| crystal | case | method | remark | change in work function on coating [eV] |
|---|---|---|---|---|
| bare (001) face of tetragonal W2N adopting the β-Mo2N structure | ordered monolayer of the thiol C18H38S (R-SH → RS* + ½ H2, R = octadecyl), 3.64 molecules per nm², 2 per cell | BEEF-vdW on rev-vdW-DF2 geometries | this kind of calculation missed its lab check; such changes were mostly too negative | -0.57 |
| (110) face of bare tantalum | ordered monolayer of the sulfonic acid C10H5F17O3S (R-SO3H → RSO3* + ½ H2, R = 1H,1H,2H,2H-perfluorodecyl), 2.61 molecules per nm², 1 per cell | optB88-vdW on rev-vdW-DF2 geometries | this kind of calculation missed its lab check; such changes were mostly too negative; noisy by about 0.05 eV | -1.71 |